Simulation summary

At the DFT (r2SCAN) level, Rb4H4TeSSe2 (Cm) shows a lowest optical phonon at the zone centre (negative if imaginary) of 28.23 cm⁻¹, a mean electronic relative permittivity of 2.887 and a long-wavelength refractive index (mean over directions) of 1.699.

At the AM05 level, delafossite CoPdO<sub>2</sub> (R-3m, no. 166) shows a volume of 10.1 Å³ per atom.

According to DFT (r2SCAN), Mn<sub>6</sub>N (P-31m, no. 162) ((0001)-plane biaxial strain: +0.8%) (remark: without LO-TO splitting) has a highest zone-center phonon frequency of 662 cm⁻¹.

According to DFT (r2SCAN), Al<sub>2</sub>NiLi (Fm-3m, no. 225) (lattice parameters set to LiPtAl<sub>2</sub> values) has a net magnetic moment of 0.00 μB per atom.